crystal	system	functional	remark	result
p(2×2) asymmetric-dimer reconstruction of clean Ge(100)	F atom (in F2S; bonded to S; one of 2 alike) of reacted SF4 (split into F2S (on Ge) and 2 × F (on Ge)), 0.78 nm⁻² coverage	r2SCAN ΔSCF on r2SCAN+rVV10 geometries	not checked against measurements; other products may be lower	initial-state part of the F 1s shift (relative to F bonded to S in gaseous SF4, a mean over 4 such atoms) 0.39 eV
hydroxylated monoclinic HfO2(-111), with 2.3 terminal OH, 2.3 bridging OH and 2.3 H2O per nm²	F atom (bonded to Mo; accepting an H bond from O) of intact adsorbed MoF6, coverage 0.76 per nm²	r2SCAN ΔSCF on r2SCAN+rVV10 geometries	not checked against measurements; a bond of the surface opens	initial-state part of the F 1s shift (relative to F bonded to Mo in gaseous MoF6) -1.38 eV
OH-terminated α-cristobalite SiO2(101) bearing 4.9 single Si–OH groups per square nanometer	F atom (in HF, which has no bond to the surface; bonded to H; accepting 2 H bonds from O, donating an H bond to O) of reacted atomic F (turned into HF (with H from the slab, with no bond to the surface)), 0.61 nm⁻² coverage	r2SCAN ΔSCF on r2SCAN+rVV10 geometries	not checked against measurements; other products may be lower	initial-state part of the F 1s shift (relative to F bonded to H in gaseous HF) 0.32 eV
a-Si2N2O carrying 1.7 NH2, 3.4 OH and 3.4 NH groups per square nanometre	F atom (bonded to W; one of 6 alike) of intact adsorbed WF6, 0.85 nm⁻² coverage	r2SCAN ΔSCF on r2SCAN+rVV10 geometries	not checked against measurements; one small patch, and a learned potential made the glass; the surface is metastable, as it has a lower form; a bond of the surface opens	initial-state part of the F 1s shift (relative to F bonded to W in gaseous WF6) -2.72 eV
beta-Si3N4 (0001) (clean surface)	F atom (bonded to C; one of 2 alike) of intact adsorbed CHF3, 0.67 nm⁻² coverage	r2SCAN ΔSCF on r2SCAN+rVV10 geometries	not checked against measurements; the surface is metastable, as it has a lower form; at best metastable, as a reacted form is lower	initial-state part of the F 1s shift (relative to F bonded to C in gaseous CHF3) 2.03 eV